crystal  symmetry  system  method  remark  ¹⁷O A_iso [MHz]  anisotropic ¹⁷O hyperfine coupling constant b (A∥ = a + 2b) [MHz]  nuclear quadrupole coupling constant of ¹⁷O [MHz]  EFG asymmetry (Vxx − Vyy)/Vzz  atomic spin population (Voronoi partitioning) [electrons]  Ns↑ − Ns↓ in the atom's PAW sphere [electrons]
corundum (Al2O3)  -  O_i–Y_Al complex, charge +1, spin 1/2, about C1 symmetry, nucleus: O with 4 Al at 1.86 to 2.03 Å, 2.33 Å from the atom with the most spin  HSE06  -  -22.0  -17.7  1.74  0.47  0.100  0.003
orthorhombic HfO2  Pca21, orthorhombic  N_O–F_O complex, charge +1, spin 1/2, on the O site with 3 Hf at a mean 2.10 Å and the O site with 3 Hf at a mean 2.10 Å, about C1 symmetry, nucleus: O with 3 Hf at 2.03 to 2.15 Å, 2.81 Å from the atom with the most spin  HSE06  the electron may be partly the host's own  -9.32  -3.93  1.92  0.79  0.022  0.001